{"formula": "rhombohedral ZnAlSbTe", "sg": "R3m, #160", "xc": "r²SCAN", "energy of formation [eV/atom]": -0.4}
{"formula": "hexagonal TaGeSe₂", "sg": "P6̄m2, #187", "xc": "HISS", "volume [Å³/atom]": 22}
{"formula": "tetragonal Mg₂Zr₂Zn", "sg": "I4/mmm, #139", "xc": "PET-MAD-S 1.6 (machine-learned potential)", "elastic constant C44 [GPa]": 56.98, "Poisson's ratio (Hill average)": 0.328, "longitudinal speed of sound in a polycrystal [km/s]": 4.455, "transverse speed of sound in a polycrystal [km/s]": 2.254, "elastic Debye temperature [K]": 273.9}
{"formula": "orthorhombic Cs₂Fe₄Se₃S", "sg": "Amm2, #38", "xc": "r²SCAN", "bulk modulus [GPa]": 60}